Calculated properties

Crystal, System, Method, Remark, Result
otherwise hydrogen-terminated Si(110) surface, "reaction Ga(CH3)3(g) → Ga(CH3)2* + CH3* (dissociative adsorption) at two top atoms that surface each other across a trough (bare Si and bare Si), 1.25 nm² supercell", RPBE//r2SCAN+rVV10, not checked against measurements, "pre-reaction adsorption energy, negative when bound 0.24 eV; E_rxn (product vs. separated reactants) -1.88 eV"
"silanol-terminated SiO2(101) in the α-cristobalite structure, α_OH = 4.9 OH/nm² (single silanols only)", "reaction O-AlMe(OiPr)* + O3 → O-Al(OiPr)(CH2-OOOH)* (oxidant's insertion; following O-H* + AlMe2(OiPr) → O-AlMe(OiPr)* + CH4; the grafted Al is bonded to one O and one OH of the surface), 1.63 nm² supercell", HSE06-D3(BJ)//r2SCAN+rVV10, not checked against measurements, "pre-reaction adsorption energy, negative when bound -0.28 eV; E_rxn (product vs. separated reactants) -1.85 eV; energy of reaction from isolated reactants to product, at the best site identified -2.31 eV"